Task: estimate the r²SCAN+rVV10 result for FGaTe (Pnnm, #58).
Answer: electron effective mass along c 0.18 mₑ, electron mass parallel to the a-axis 0.81 mₑ and effective electron mass in the b direction 2.4 mₑ

Q: What does r2SCAN give for BiZr7 (Fm-3m, #225)?
A: The Fermi-level density of states g(E_F) in the presence of SOC is 1.28 per eV per atom.

Task: estimate the r²SCAN+rVV10 result for Sn2SrTe3 (P-3m1, #164).
Answer: conduction-band effective mass 0.26 mₑ

Task: estimate the r2SCAN result for CrB-type PtZr.
Answer: EFG tensor eigenvalue V_zz for Zr -1.12 ×10²¹ V/m², (V_xx − V_yy)/V_zz at the Zr site 0.96, Zr NQCC (absolute value) 4.76 MHz and highest nuclear quadrupole resonance frequency of zirconium 1.27 MHz

Task: estimate the r²SCAN+U result for O12V5 (C2, #5).
Answer: C44 24.6 GPa, C55 24.6 GPa, C66 39.0 GPa, C15 -4.7 GPa, C25 2.4 GPa and C35 -2.4 GPa

Task: estimate the r2SCAN result for BPd2Pt6 (Fm-3m, #225) (remark: metallic, and in good metals electrons carry most of the heat).
Answer: bulk/shear modulus ratio 7.52, longitudinal elastic wave velocity (v_l) 3.96 km s⁻¹, shear sound velocity 1.33 km s⁻¹, average sound velocity 1.51 km s⁻¹, Debye temperature (Θ_D) 185 K and κ_min 0.62 W/(m K)

Q: What does r²SCAN+rVV10 give for BiSe2Y4 (Cmcm, #63)?
A: The reflectance at 450 nm is 29 %, the reflectance at 550 nm is 40 %, the reflectance at 633 nm is 44 % and the reflectance at 650 nm is 45 %.

Q: What does HSE06 give for Al2CeLaO6 (P4/mmm, #123)?
A: The magnitude of the largest Ce magnetic moment within atomic spheres is 0.97 μ_B.

Q: What does r2SCAN give for Sr5Ga4 (C2/m)?
A: The C46 is 3.9 GPa.

Task: estimate the r²SCAN+rVV10 result for Cl2Cu3O6Se2 (C2/m, #12).
Answer: density of states effective mass of holes 7.2 mₑ, valence-band effective DOS at 300 K 4.8e+20 per cm³ and VB1–VB2 splitting in the spin channel of the VBM 0.01 eV

Task: estimate the r²SCAN shifted to the HSE06 gap result for Ag2PtF8 (C2/m).
Answer: RI at 589 nm (vibration direction 28° from b) 2.74, refractive index at 589 nm at 43° to the c axis 2.79 and n(589 nm) at 28° from the a axis 3.37

Q: What does r2SCAN give for TiGa2Al (I4/mmm)?
A: The absorptive part of the interband relative permittivity at 3 eV is 25 and the absorptive part of the interband relative permittivity at 5 eV is 19.

Q: What does r2SCAN give for HfS5Sr2Zn (Cmc2_1, #36)?
A: The Hf NQCC (absolute value) is 1183 MHz and the highest nuclear quadrupole resonance frequency of hafnium is 247 MHz.

Task: estimate the r2SCAN result for Ga7InSr2 (P-4m2, #115).
Answer: mean Bader effective charge Q_B of Sr 1.39 e, mean Bader effective charge Q_B of In -0.12 e and mean Bader effective charge Q_B of Ga -0.38 e

Q: What does r²SCAN+rVV10 give for CePdBi (F-43m)?
A: The VB1–VB2 splitting in the spin channel of the VBM is 0.00 eV.

Q: What does r²SCAN+U give for Fe2IrO6 (Pnnm, #58)?
A: The minimum Ir–O interatomic distance is 1.91 Å and the minimum Fe–O interatomic distance is 1.92 Å.

Q: What does r2SCAN give for LaPd2Zn (Pnma, #62)?
A: The intraband plasma frequency is 3.33 eV, the rms Fermi velocity ⟨v_F²⟩^(1/2) is 3.94 ×10⁵ m/s, the ρλ is 20.0 ×10⁻¹⁶ Ω m², the minimum plasma frequency is 3.01 eV, the maximum plasma energy ħω_p is 3.68 eV and the figure of merit ρλ along the optimal transport axis is 17.3 ×10⁻¹⁶ Ω m².

Task: estimate the r2SCAN result for BLi2Pt3 (P4_332, #212).
Answer: Pt 5d partial density of states at the Fermi level per eV per Pt atom 0.30 and B 2p partial density of states at the Fermi level per eV per B atom 0.40

Task: estimate the r²SCAN shifted to the HSE06 gap result for Be3N4W (Pmn2_1, #31).
Answer: refractive index at 589 nm for light polarized along a 2.50, refractive index at 589 nm for light polarized along b 2.51 and refractive index n_c at 589 nm 2.58

Task: estimate the r²SCAN shifted to the HSE06 gap result for BiO8SbY2 (Cmmm, #65).
Answer: refractive index at 589 nm for light polarized along a 2.17, refractive index at 589 nm for light polarized along b 2.02 and refractive index n_c at 589 nm 2.17

Task: estimate the r2SCAN result for BaIr2AsP (I4mm).
Answer: absorptive part of the interband relative permittivity at 0.5 eV 3.5, absorptive part of the interband relative permittivity at 0.75 eV 5.1, absorptive part of the interband relative permittivity at 1 eV 9.4, absorptive part of the interband relative permittivity at 1.25 eV 14, absorptive part of the interband relative permittivity at 1.5 eV 12 and absorptive part of the interband relative permittivity at 2 eV 11

Q: What does r2SCAN give for F10Mg3Rb4 (I4/mmm, #139)?
A: The VB1–VB2 splitting is 0.00 eV.

Task: estimate the r2SCAN result for UCo2Ge2 (C2/m).
Answer: minimum Co–Ge interatomic distance 2.30 Å and minimum U–Co interatomic distance 2.91 Å

Task: estimate the r2SCAN result for ErNaO12P4 (P2_1/c, #14).
Answer: electron density-of-states effective mass 0.53 mₑ, effective conduction band density of states (300 K) 9.8e+18 per cm³, gap to the next-higher conduction band 0.65 eV, hole mass 7.8 mₑ, density of states effective mass of holes 9.6 mₑ and valence-band effective DOS at 300 K 7.5e+20 per cm³